hexagonal Al1 H1 Na1 P1 (P63mc), Cu_i[0], simulation box of 72 atoms by TASK (remark: doubtful) -> net magnetic moment of the simulation cell (spin only) 0.250 μ_B, highest spin magnetic moment among all atomic sites 0.008 μ_B
trigonal RhCo3Ni2 intermetallic (P3m1) by vdW-DF-C09 (remark: doubtful: it includes the strain energy of another functional's geometry) -> formation energy 0.1 eV/atom